r2SCAN+rVV10 run on initially bare rutile GeO2(110), after replacing 2.8 O per nm² by 2 Cl each, 1.07 nm² cell (remark: sensitive to the slab's thickness) finished: shift of the vacuum level from the unmodified surface (against the potential deep in the slab) = 0.03 eV
DD-PBE0 on HSE06 geometries run on 2H-aluminum nitride, strontium substituting for aluminum, charge +2, spin 3/2, about Cs symmetry, nucleus: Sr with 5 N at 2.26 to 2.93 Å, part of the defect, 2.3 Å from the atom with the most spin (remark: the ground state is unsure) finished: net spin on the atom (in its Voronoi cell) = 0.150 electrons